Crystal  System  Functional  Remark  Result
YSi₂(001) [I4₁/amd] covered by NiAl(110) [Pm3̄m]  -  r2SCAN+rVV10  -  interfacial work of separation 2.50 J/m^2; d_min (film–substrate) 2.28 Å; contact potential difference V_CPD 0.35 eV
Si in place of Ga at the interface of Al(001) on GaAs(001), ending in As  1.56×10¹⁴ per cm²  HSE06  an idealized interface; the same calculation in r2SCAN failed its lab check on Si and Ge  relative energy (Ga site in bulk-like GaAs vs. main interface site) 0.81 eV; relative energy for Ga-site substitution in the fourth GaAs atomic layer (main interface site = 0) 0.29 eV; E(Ga site, 2nd GaAs atomic layer) − E(main interface site) 0.00 eV